DFT results

NH$_{2}$ adsorbed on the Ir(211) surface
functional: rev-vdW-DF2
closest N(ads)–Ir(surf) contact: 2.08 Å
intramolecular N–H bond length of the adsorbed species: 1.02 Å